Simulation summary

compound & space group & functional & remark & result \\
\hline
rhombohedral MgPbSe$_{2}$ & R-3m & LDA & - & Hill-averaged shear modulus G$_{H}$ 33.87 GPa; polycrystalline Young's modulus (Hill) 86.19 GPa; elastic tensor component C$_{11}$ 101.5 GPa; elastic tensor component C$_{12}$ 37.86 GPa; elastic tensor component C$_{13}$ 46.94 GPa \\
ThCo2 & P6/mmm & PET-OMat-S (machine-learned potential) & - & Hill-averaged shear modulus G$_{H}$ 30.55 GPa; polycrystalline Young's modulus (Hill) 83.33 GPa; elastic tensor component C$_{11}$ 183.2 GPa; elastic tensor component C$_{12}$ 110.4 GPa; elastic tensor component C$_{13}$ 64.73 GPa; elastic tensor component C$_{33}$ 117.8 GPa \\
trigonal CoRuCu & P3m1 & MACE-MPA-0 (machine-learned potential) & - & Hill-averaged shear modulus G$_{H}$ 91.13 GPa; polycrystalline Young's modulus (Hill) 236.5 GPa; elastic tensor component C$_{11}$ 352.8 GPa; elastic tensor component C$_{12}$ 142.9 GPa; elastic tensor component C$_{13}$ 107.7 GPa; elastic tensor component C$_{33}$ 334.1 GPa \\
trigonal MnVAs$_{2}$ & P-3m1 & PET-OMat-S (machine-learned potential) & - & Hill-averaged shear modulus G$_{H}$ 56.63 GPa; polycrystalline Young's modulus (Hill) 143.6 GPa; elastic tensor component C$_{11}$ 132.6 GPa; elastic tensor component C$_{12}$ 61.08 GPa; elastic tensor component C$_{13}$ 102.5 GPa; elastic tensor component C$_{33}$ 191.0 GPa \\
Cd2Zn5S6Se & R3m & Stillinger-Weber (force field) & - & Hill-averaged shear modulus G$_{H}$ 33.16 GPa; polycrystalline Young's modulus (Hill) 87.62 GPa; elastic tensor component C$_{11}$ 132.9 GPa; elastic tensor component C$_{12}$ 58.13 GPa; elastic tensor component C$_{13}$ 55.55 GPa; elastic tensor component C$_{33}$ 131.4 GPa \\
monoclinic Ti$_{4}$Pt$_{3}$CoSi$_{8}$ & Pm & PET-OMat-S (machine-learned potential) & - & Hill-averaged shear modulus G$_{H}$ 46.03 GPa; polycrystalline Young's modulus (Hill) 124.0 GPa \\
orthorhombic Nb$_{2}$CrSi$_{6}$ & C222 & MACE-MPA-0 (machine-learned potential) & - & Hill-averaged shear modulus G$_{H}$ 143.5 GPa; polycrystalline Young's modulus (Hill) 349.9 GPa; Poisson's ratio (Voigt–Reuss–Hill average) 0.219; longitudinal sound speed in the polycrystalline material 8.584 km/s; transverse elastic wave velocity in the polycrystal 5.149 km/s; Debye temperature from elastic constants 706.2 K \\
hexagonal Ta$_{2}$Nb$_{2}$TiMoN$_{6}$ & P-6 & SevenNet-0 (machine-learned potential) & - & Hill-averaged shear modulus G$_{H}$ 56.16 GPa; polycrystalline Young's modulus (Hill) 157.0 GPa; elastic tensor component C$_{11}$ 288.0 GPa; elastic tensor component C$_{12}$ 230.8 GPa; elastic tensor component C$_{13}$ 219.0 GPa; elastic tensor component C$_{33}$ 424.2 GPa \\
tetragonal MnFeCo$_{2}$ & I-4m2 & PET-OMat-S (machine-learned potential) & not the ground state & Hill-averaged shear modulus G$_{H}$ 101.3 GPa; polycrystalline Young's modulus (Hill) 240.1 GPa; elastic tensor component C$_{11}$ 201.6 GPa; elastic tensor component C$_{12}$ 114.9 GPa; elastic tensor component C$_{13}$ 81.73 GPa; elastic tensor component C$_{33}$ 190.6 GPa \\
orthorhombic SrCaO$_{2}$ & Pnma & rigid-ion Morse (force field) & - & Hill-averaged shear modulus G$_{H}$ 32.69 GPa; polycrystalline Young's modulus (Hill) 86.48 GPa; Poisson's ratio (Voigt–Reuss–Hill average) 0.323; longitudinal sound speed in the polycrystalline material 5.479 km/s; transverse elastic wave velocity in the polycrystal 2.802 km/s; Debye temperature from elastic constants 371.5 K \\
monoclinic ScCu$_{3}$Ga$_{2}$O$_{6}$ & C2/m & SevenNet-0+D3(BJ) (machine-learned potential) & - & Hill-averaged shear modulus G$_{H}$ 40.85 GPa; polycrystalline Young's modulus (Hill) 111.8 GPa \\
rhombohedral Cd$_{2}$AsCl & R3m & PBE+D3(BJ) & - & Hill-averaged shear modulus G$_{H}$ 6.76 GPa; polycrystalline Young's modulus (Hill) 18.87 GPa; elastic tensor component C$_{11}$ 59.65 GPa; elastic tensor component C$_{12}$ 45.69 GPa; elastic tensor component C$_{13}$ 15.22 GPa; elastic tensor component C$_{33}$ 32.73 GPa \\
tetragonal WSO$_{6}$ & P4/mmm & PET-OMat-S (machine-learned potential) & - & Hill-averaged shear modulus G$_{H}$ 113.0 GPa; polycrystalline Young's modulus (Hill) 272.3 GPa; elastic tensor component C$_{11}$ 444.0 GPa; elastic tensor component C$_{12}$ 25.24 GPa; elastic tensor component C$_{13}$ -0.82 GPa; elastic tensor component C$_{33}$ 448.0 GPa \\
orthorhombic Sr$_{2}$ZrHfO$_{6}$ & Pmm2 & SevenNet-0+D3(BJ) (machine-learned potential) & - & Hill-averaged shear modulus G$_{H}$ 72.77 GPa; polycrystalline Young's modulus (Hill) 188.9 GPa \\
trigonal Lu$_{2}$ScZn$_{9}$ & P-3m1 & PET-OMAD-S (machine-learned potential) & - & Hill-averaged shear modulus G$_{H}$ 33.68 GPa; polycrystalline Young's modulus (Hill) 88.21 GPa; elastic tensor component C$_{11}$ 142.0 GPa; elastic tensor component C$_{12}$ 47.18 GPa; elastic tensor component C$_{13}$ 45.29 GPa; elastic tensor component C$_{33}$ 135.6 GPa \\
trigonal IrCo$_{2}$ & P-3m1 & SevenNet-l3i5 (machine-learned potential) & - & Hill-averaged shear modulus G$_{H}$ 111.8 GPa; polycrystalline Young's modulus (Hill) 294.6 GPa; elastic tensor component C$_{11}$ 479.7 GPa; elastic tensor component C$_{12}$ 280.2 GPa; elastic tensor component C$_{13}$ 149.3 GPa; elastic tensor component C$_{33}$ 369.1 GPa \\
rhombohedral BiSbSe$_{2}$Te & R3m & SevenNet-l3i5+D3(BJ) (machine-learned potential) & - & Hill-averaged shear modulus G$_{H}$ 15.82 GPa; polycrystalline Young's modulus (Hill) 40.99 GPa; elastic tensor component C$_{11}$ 66.56 GPa; elastic tensor component C$_{12}$ 27.85 GPa; elastic tensor component C$_{13}$ 24.49 GPa; elastic tensor component C$_{33}$ 33.79 GPa \\
rhombohedral Ta$_{3}$WVC$_{5}$ & R3m & PET-OMat-S (machine-learned potential) & - & Hill-averaged shear modulus G$_{H}$ 176.0 GPa; polycrystalline Young's modulus (Hill) 445.9 GPa; elastic tensor component C$_{11}$ 536.3 GPa; elastic tensor component C$_{12}$ 195.8 GPa; elastic tensor component C$_{13}$ 221.6 GPa; elastic tensor component C$_{33}$ 521.8 GPa \\
trigonal Cu$_{3}$In$_{2}$ScO$_{6}$ & P-3m1 & PBEsol & - & Hill-averaged shear modulus G$_{H}$ 39.82 GPa; polycrystalline Young's modulus (Hill) 109.0 GPa; elastic tensor component C$_{11}$ 189.2 GPa; elastic tensor component C$_{12}$ 75.76 GPa; elastic tensor component C$_{13}$ 109.0 GPa \\
trigonal Mn$_{2}$SSe & P3m1 & MACE-MPA-0 (machine-learned potential) & - & Hill-averaged shear modulus G$_{H}$ 13.45 GPa; polycrystalline Young's modulus (Hill) 36.25 GPa; elastic tensor component C$_{11}$ 57.43 GPa; elastic tensor component C$_{12}$ 32.01 GPa; elastic tensor component C$_{13}$ 29.11 GPa; elastic tensor component C$_{33}$ 62.31 GPa \\
hexagonal TiHfC$_{2}$ & P6$_{3}$mc & PET-OMat-S (machine-learned potential) & - & Hill-averaged shear modulus G$_{H}$ 42.47 GPa; polycrystalline Young's modulus (Hill) 116.7 GPa; elastic tensor component C$_{11}$ 224.5 GPa; elastic tensor component C$_{12}$ 197.2 GPa; elastic tensor component C$_{13}$ 100.5 GPa; elastic tensor component C$_{33}$ 190.9 GPa \\
hexagonal Y$_{2}$NiSi$_{3}$ & P-6m2 & PET-OMat-S (machine-learned potential) & - & Hill-averaged shear modulus G$_{H}$ 44.43 GPa; polycrystalline Young's modulus (Hill) 115.1 GPa; elastic tensor component C$_{11}$ 162.0 GPa; elastic tensor component C$_{12}$ 98.42 GPa; elastic tensor component C$_{13}$ 55.97 GPa; elastic tensor component C$_{33}$ 123.1 GPa \\
tetragonal ZrGeN$_{2}$ & P4/mmm & MACE-MPA-0 (machine-learned potential) & - & Hill-averaged shear modulus G$_{H}$ 48.83 GPa; polycrystalline Young's modulus (Hill) 132.2 GPa; elastic tensor component C$_{11}$ 302.7 GPa; elastic tensor component C$_{12}$ 95.75 GPa; elastic tensor component C$_{13}$ 86.06 GPa; elastic tensor component C$_{33}$ 232.3 GPa \\
ZrTa4W3C8 & R3m & PET-MAD-S 1.6 (machine-learned potential) & - & Hill-averaged shear modulus G$_{H}$ 145.6 GPa; polycrystalline Young's modulus (Hill) 371.4 GPa; elastic tensor component C$_{11}$ 457.9 GPa; elastic tensor component C$_{12}$ 176.2 GPa; elastic tensor component C$_{13}$ 195.5 GPa; elastic tensor component C$_{33}$ 431.0 GPa \\
WMoB4 & R-3m & PET-OMAD-S (machine-learned potential) & - & Hill-averaged shear modulus G$_{H}$ 210.1 GPa; polycrystalline Young's modulus (Hill) 510.6 GPa; elastic tensor component C$_{11}$ 547.7 GPa; elastic tensor component C$_{12}$ 132.0 GPa; elastic tensor component C$_{13}$ 177.6 GPa; elastic tensor component C$_{33}$ 630.4 GPa \\
rhombohedral Cd$_{2}$SeTe & R3m & PBE+D3(BJ) & - & Hill-averaged shear modulus G$_{H}$ 13.50 GPa; polycrystalline Young's modulus (Hill) 36.84 GPa; elastic tensor component C$_{11}$ 67.59 GPa; elastic tensor component C$_{12}$ 35.73 GPa; elastic tensor component C$_{13}$ 32.21 GPa \\
hexagonal ThCu$_{2}$H$_{2}$ & P6/mmm & SevenNet-0 (machine-learned potential) & - & Hill-averaged shear modulus G$_{H}$ 32.77 GPa; polycrystalline Young's modulus (Hill) 90.47 GPa; elastic tensor component C$_{11}$ 176.6 GPa; elastic tensor component C$_{12}$ 98.20 GPa; elastic tensor component C$_{13}$ 106.3 GPa; elastic tensor component C$_{33}$ 159.0 GPa \\
rhombohedral In$_{4}$AlAs$_{2}$Sb$_{3}$ & R3m & PET-OMAD-S+D3(BJ) (machine-learned potential) & - & Hill-averaged shear modulus G$_{H}$ 21.69 GPa; polycrystalline Young's modulus (Hill) 57.12 GPa \\
orthorhombic KBiHf$_{2}$O$_{6}$ & Amm2 & MACE-MPA-0+D3(BJ) (machine-learned potential) & - & Hill-averaged shear modulus G$_{H}$ 73.46 GPa; polycrystalline Young's modulus (Hill) 187.5 GPa; Poisson's ratio (Voigt–Reuss–Hill average) 0.276; longitudinal sound speed in the polycrystalline material 5.390 km/s; transverse elastic wave velocity in the polycrystal 2.998 km/s; Debye temperature from elastic constants 410.1 K \\
HgZn2S3 & P3m1 & Stillinger-Weber (force field) & - & Hill-averaged shear modulus G$_{H}$ 26.95 GPa; polycrystalline Young's modulus (Hill) 73.14 GPa; elastic tensor component C$_{11}$ 126.9 GPa; elastic tensor component C$_{12}$ 66.17 GPa; elastic tensor component C$_{13}$ 63.43 GPa; elastic tensor component C$_{33}$ 126.2 GPa \\
trigonal PbSnBr$_{6}$ & P312 & SevenNet-l3i5+D3(BJ) (machine-learned potential) & - & Hill-averaged shear modulus G$_{H}$ 3.12 GPa; polycrystalline Young's modulus (Hill) 8.50 GPa; elastic tensor component C$_{11}$ 17.34 GPa; elastic tensor component C$_{12}$ 10.55 GPa; elastic tensor component C$_{13}$ 4.48 GPa; elastic tensor component C$_{33}$ 19.50 GPa \\
orthorhombic Cu$_{2}$NiSn & Amm2 & SevenNet-0 (machine-learned potential) & - & Hill-averaged shear modulus G$_{H}$ 27.82 GPa; polycrystalline Young's modulus (Hill) 78.20 GPa \\